1. amorphous InGaZnO4 generated with a cooling rate of 3 K/ps, Ga atom (bonded to 5 O at 1.89 to 1.99 Å), quenched sample no. 8, free of defects: r2SCAN with semicore states (remark: such values missed their lab check; a learned potential made the glass) ⁷¹Ga QCC (C_Q) 4.1 MHz